Calculated properties

Ge3Sb16Se30 [P3m1], orbitals: Ge Sb Se / r²SCAN+rVV10 / share of Ge s at the bottom of a free layer's empty states 6 % / share of Ge p at the bottom of a free layer's empty states 2 % / share of Sb s at the bottom of a free layer's empty states 2 % / share of Sb p at the bottom of a free layer's empty states 52 % / share of Se s at the bottom of a free layer's empty states 14 % / share of Se p at the bottom of a free layer's empty states 21 %